Simulation summary

[PET-OMat-S (machine-learned potential)] In5GaN6 in P3m1, -2% uniaxial strain along [11-20]: cell volume per atom = 15 Å3/atom
[GGA-PBE] VHfCN in P4/mmm: cell volume per atom = 11 Å3/atom